* Ta11Cr (space group Cmmm), +0.8% biaxial strain in the (001) plane: r2SCAN longest distance from Cr to its first shell of neighbours 2.805 Å, strain normal to the (001) plane -0.960 %
* CuInSn (space group R$\bar{3}$m): PET-OMat-S (machine-learned potential) energy of formation -0.01 eV/atom
* oxammite (C$_{2}$H$_{10}$N$_{2}$O$_{5}$): LDA mean electron mass 1.77 m_e
* CH$_{3}$N$_{3}$O$_{2}$S (space group P$\bar{1}$), uniaxial strain ∥ [001]: +3%: LDA hole mass (harmonic mean over directions) 5.257 m_e
* MnIr3O8 (space group R-3m), +1% uniaxial strain along [11-20]: rev-vdW-DF2 net moment 0.20 μB/atom
* HfMn$_{3}$Ga$_{8}$ (space group P3m1), under an applied pressure of 6 GPa: BLYP density of states within about 0.4 eV of the Fermi level 0.470 states/eV per atom, spin polarisation near the Fermi level -0.62 %, largest spin moment on one atom 3.377 μB
* VTi$_{3}$S$_{4}$Te$_{4}$ (space group P3m1): r2SCAN+rVV10 net moment 0.10 μB/atom
* C$_{4}$H$_{20}$B$_{4}$Cl$_{2}$N$_{2}$O$_{6}$ (space group P$\bar{1}$), uniaxial strain ∥ [010]: +2.4%: evGW0@r2SCAN theoretical band gap 7.47 eV